Task: estimate the r2SCANh result for KCaSiO$_{4}$H (P2$_{1}$).
Answer: energy of formation -2.62 eV per atom

Q: What does r²SCAN give for MgCdZn2Se4 (I-42m)?
A: The energy of formation is -0.97 eV per atom.

Task: estimate the r2SCAN+rVV10 result for SnCdCu$_{2}$SeS$_{3}$ (Cm).
Answer: energy of formation -0.51 eV per atom

Q: What does r2SCAN+rVV10 give for Y$_{2}$SrSe$_{4}$ (Pnma)?
A: The energy of formation is -2.28 eV per atom.

Task: estimate the r2SCAN+U result for WV$_{2}$O$_{6}$ (P4$_{2}$/mnm).
Answer: energy of formation -2.42 eV per atom

Q: What does HSEsol give for stannite-type CdCu$_{2}$SiTe$_{4}$?
A: The energy of formation is -0.29 eV per atom.

Q: What does HSE give for MgSrBaTeO$_{6}$ (F$\bar{4}$3m)?
A: The energy of formation is -2.33 eV per atom.

Q: What does r²SCAN give for Co$_{3}$MoTi$_{4}$ (P4/mmm)?
A: The energy of formation is -0.32 eV per atom.

Task: estimate the r²SCAN result for Al$_{6}$PtTh (P4/mmm).
Answer: energy of formation -0.59 eV per atom

Task: estimate the r²SCAN result for Ho2Ni2Al (Immm).
Answer: energy of formation -0.56 eV per atom

Q: What does r²SCAN give for Fe2CuGe2 (Pnma)?
A: The energy of formation is 0.07 eV per atom.

Task: estimate the r²SCAN result for InCu$_{8}$ (I4/mmm).
Answer: energy of formation 0.02 eV per atom

Task: estimate the r²SCAN result for PdNi$_{2}$Zr$_{2}$ (P4/mbm).
Answer: energy of formation -0.56 eV per atom

Q: What does r²SCAN give for IrCo$_{2}$ (Cmcm)?
A: The energy of formation is 0.05 eV per atom.

Task: estimate the r²SCAN result for CdHgCa$_{2}$Se$_{4}$ (I$\bar{4}$2m).
Answer: energy of formation -1.23 eV per atom

Q: What does r²SCAN give for GaInAg$_{2}$Te$_{2}$Se$_{2}$ (C2)?
A: The energy of formation is -0.43 eV per atom.